Computed values

According to DD-PBE0 on HSE06 geometries, N on Si's site next to Pt on Si's site in diamond cubic Si (space group Fd-3m) (charge 0, spin 1/2, about C1 symmetry, nucleus: Si with 4 Si at 2.35 to 2.37 Å, 3.83 Å from the atom with the most spin) (remark: this charge is never the stable one; the isotropic part lacks core polarization) has a ²⁹Si a_iso of -37.1 MHz and an anisotropic ²⁹Si hyperfine constant b (A∥ = a + 2b) of -4.28 MHz.
At the HSE06 level, interstitial Ta in beta-Si3N4 (space group P63/m) (charge +3, spin 1, about S6 symmetry, nucleus: Si with 4 N at 1.73 to 1.75 Å, 5.77 Å from the atom with the most spin, mean of 6 alike) (remark: the isotropic part lacks core polarization) shows a ²⁹Si a_iso of -0.37 MHz and an anisotropic ²⁹Si hyperfine constant b (A∥ = a + 2b) of -0.10 MHz.
According to PBEsol on HSE06 geometries, the (N_C + H_i) complex in 4H-silicon carbide (space group P63mc) (4H polytype, charge +1, spin 1/2, on the quasi-cubic site of C, about Cs symmetry, nucleus: Si with 4 C at 1.87 to 1.89 Å, 2.46 Å from the atom with the most spin) (remark: this charge is never the stable one; the isotropic part lacks core polarization) has a ²⁹Si a_iso of -24.4 MHz and an anisotropic ²⁹Si hyperfine constant b (A∥ = a + 2b) of -1.76 MHz.
According to PBEsol on HSE06 geometries, the point defect Cu_Si in disilicon dinitride oxide (Si2N2O) (space group Cmc21) (charge -2, spin 1/2, about C1 symmetry, nucleus: Si with 1 O at 1.64 Å and 3 N at 1.65 to 1.74 Å, 2.93 Å from the atom with the most spin) (remark: the isotropic part lacks core polarization) has a ²⁹Si a_iso of 5.36 MHz and an anisotropic ²⁹Si hyperfine constant b (A∥ = a + 2b) of 0.60 MHz.
According to r²SCAN on HSE06 geometries, the (Al_Si + As_Si) complex in α-quartz silica (charge +1, spin 1/2, about C1 symmetry, nucleus: Si with 4 O at 1.59 to 1.68 Å, 1.68 Å from the atom with the most spin) (remark: HSE06, which gave the structure, may spread the hole too far; the isotropic part lacks core polarization) has a ²⁹Si a_iso of 24.7 MHz and an anisotropic ²⁹Si hyperfine constant b (A∥ = a + 2b) of -0.46 MHz.